DFT results

| Compound | Space group | System | Functional | Remark | Result |
|---|---|---|---|---|---|
| 3C-silicon carbide | #216 | C-on-Si antisite next to a C-on-Si antisite, in its lowest form at each charge | DFT-HSE06 | the pair may not be bound; not checked against measurements | transition level above the valence band top at a hydrostatic volume change of +1.5% (+1/0) 0.301 eV; transition level above the valence band top at +2% biaxial strain in the (001) plane in the most favourable orientation (+1/0) 0.307 eV; transition level above the valence band top at -1% strain under uniaxial stress along [110] in the most favourable orientation (+1/0) 0.149 eV; transition level above the valence band top at +1% strain under uniaxial stress along [110] in the most favourable orientation (+1/0) 0.303 eV |
| Cu2O | Pn-3m | Cl on O's site next to a vacancy of Cu, in its lowest form at each charge | DFT-HSE06 | the supercell may bias an open shell's anisotropy; a charge isn't stable at this strain; not checked against measurements | transition level above the valence band top at a hydrostatic volume change of +1.5% (0/-1) 2.158 eV; transition level above the valence band top at -2% biaxial strain in the (001) plane in the most favourable orientation (0/-1) 1.961 eV; transition level above the valence band top at +2% biaxial strain in the (001) plane in the most favourable orientation (0/-1) 2.000 eV; transition level above the valence band top at -1% strain under uniaxial stress along [110] in the most favourable orientation (0/-1) 2.019 eV; transition level above the valence band top at +1% strain under uniaxial stress along [110] in the most favourable orientation (0/-1) 2.036 eV |
| zinc-blende GaAs | F-43m | interstitial Ta, in its lowest form at each charge | DFT-HSE06 | a charge isn't stable at this strain | transition level above the valence band top at a hydrostatic volume change of +1.5% (+1/0) 1.301 eV; transition level above the valence band top at +2% biaxial strain in the (001) plane in the most favourable orientation (+1/0) 1.183 eV; transition level above the valence band top at +1% strain under uniaxial stress along [110] in the most favourable orientation (+1/0) 1.250 eV |